Calculated properties

trigonal CsRbHfF6 (space group P3m1) by HSE06 (remark: doubtful: it includes the strain energy of another functional's geometry) → energy of mixing from Cs2HfF6 and Rb2HfF6 in the P-3m1 structure 4.631 meV/atom